Simulation summary

r2SCAN molecular dynamics predicts that one impact of a neutral 25 eV Ar atom on initially clean Si(100)-p(2×2) buckled-dimer surface with F at a coverage of 13.5 × 10¹⁴ cm⁻² (incident along the normal, aimed at a point 0.1 Å from the highest atom, which is F, on a line that passes 0.10 Å from F 1.0 Å above the top and 1.01 Å from Si 0.2 Å below the top, slab at 0 K, at the moment of the greatest force on the projectile) (remark: the slab is thin for this impact; one trajectory, not a mean) has a depth of the projectile (below the host's highest atom, negative above it) of -2.27 Å.